DFT results

Task: estimate the r²SCAN+U result for WMg3O6 in R-3, #148.
Answer: bulk modulus B0 146 GPa

Task: estimate the r2SCAN result for TbMn2Ge2 in I4/mmm.
Answer: bulk modulus B0 86 GPa

Q: What does r²SCAN+rVV10 give for GeAsTe3 in P21/m?
A: The bulk modulus B0 is 34 GPa.

Q: What does r2SCAN give for MoTaCa2O6 in P21/c, #14?
A: The bulk modulus B0 is 178 GPa.